Q: What does r2SCAN+rVV10 give for TcF6 in Pnma?
A: The electric field gradient Vzz at Tc is 18.2 ×10²¹ V/m², the η of the EFG at Tc is 0.25, the size of the Tc NMR quadrupolar coupling CQ is 56.7 MHz and the highest ν_NQR(Tc) is 9.41 MHz.

Task: estimate the r²SCAN result for monoclinic Y₂Pd₃Au₂ in C2/m.
Answer: electric field gradient Vzz at Y 1.99 ×10²¹ V/m² and η of the EFG at Y 0.53